Computed values

ScV2Pd9 (space group P4/mmm) | DFT (r2SCAN) | resistivity times mean free path along worst axis 64.3 ×10⁻¹⁶ Ω m²
BaSrAu2Sb2 (space group P-3m1) | r2SCAN+rVV10 | mean Bader basin volume (Ba) 27.5 Å³ | mean Bader basin volume (Sr) 19.4 Å³ | mean Bader basin volume (Au) 30.0 Å³ | mean Bader basin volume (Sb) 33.8 Å³
BaP₂Pd₂ (space group P4/mmm, no. 123) | DFT (r2SCAN) | colour CIELAB (L*) 63 | colour CIELAB (a*) 0.00 | colour CIELAB (b*) -1 | colour CIELAB (C*) 1
C26H30Cl2F2N4O2Pd (space group P-1) | r2SCAN+rVV10 | gap slope with pressure -10.8 meV/GPa | calculated gap slope with log volume 0.13 eV | calculated least direct gap slope with log volume 0.05 eV | hydrostatic bulk modulus 11.8 GPa
MgIn (space group Pmma) | DFT (r2SCAN) | elastic constant (C44) 14.3 GPa | elastic constant (C55) 4.2 GPa | elastic constant (C66) 9.5 GPa
Ba₂GaIn₄Zn₃ (space group P4̄m2, no. 115) | DFT (r2SCAN) | plasma frequency 4.62 eV | rms Fermi velocity 7.64 ×10⁵ m/s | resistivity times mean free path 18.4 ×10⁻¹⁶ Ω m² | lowest plasma frequency 3.38 eV | highest plasma frequency 5.13 eV | resistivity times mean free path along best axis 14.8 ×10⁻¹⁶ Ω m²
MnO₄V (space group C2/m, no. 12) | r2SCAN+U | mean Bader basin volume (Mn) 8.1 Å³ | mean Bader basin volume (V) 6.8 Å³ | mean Bader basin volume (O) 13.9 Å³
RhRuTiZn (space group P4mm, no. 99) | DFT (r2SCAN) | electrons per atom (filled shells, Ti 3d) 2.7 | band centre from the Fermi level (filled shells, Ti 3d) -2.36 eV | electrons per atom (filled shells, Ru 4d) 7.6 | band centre from the Fermi level (filled shells, Ru 4d) -2.09 eV | electrons per atom (filled shells, Rh 4d) 8.5 | band centre from the Fermi level (filled shells, Rh 4d) -2.58 eV
CaCrO₈P₂ (space group P3̄, no. 147) | r2SCAN+U (remark: elastically unstable) | elastic constant (C15) 28.9 GPa
39H-SiC (space group P3m1) | DFT (r2SCAN) | electron density of states mass 0.76 m_e | effective density of conduction states at 300 K 1.7e+19 per cm³ | distance to the next conduction band 0.04 eV | hole mass 1.9 m_e | hole density of states mass 1.3 m_e | effective density of valence states at 300 K 3.9e+19 per cm³ [experiment: SiC (6H, P63mc): hole mass 1 m_e (p-type, Hall measurements)]
AgNaS₅ (space group P2/c, no. 13) | r2SCAN+rVV10 | volume 23.2 Å³ per atom
CaO₈P₂Ru (space group C2/m, no. 12) | DFT (r2SCAN) | calculated least direct gap 0.90 eV
CeNi₅ (space group P6/mmm, no. 191) | DFT (r2SCAN) | width of hyperbolic range 0.00 eV | mean interband ε2 from 800 to 2500 nm 59
lithium gadolinium double tungstate (LiGdW₂O₈) (space group P2/c, no. 13) | DFT (r2SCAN) | electron mass (along b) 4.3 m_e | electron mass (at 6° from the normal to the bc plane) 5.2 m_e | electron mass (at 6° from c) 17 m_e
BeBr₄CsK (space group P2₁/m, no. 11) | r2SCAN+rVV10 shifted to the HSE06 gap | onset of direct absorption at 1 per μm 6.14 eV | calculated onset above band gap 0.23 eV | onset of direct absorption at 10 per μm 6.84 eV | direct absorption at 589 nm 0.00 per μm | efficiency of an ideal solar cell 0.5 μm thick by direct absorption 0.0 %
CsGeKS₂Te (space group C2/m, no. 12) | r2SCAN+rVV10 | energy of formation -1.01 eV per atom